| Compound | Symmetry | Method | ρλ figure of merit along the worst transport axis [×10⁻¹⁶ Ω m²] |
|---|---|---|---|
| intermetallic Sc₂MgIr₂ | Immm, orthorhombic | DFT (r2SCAN) | 20.4 |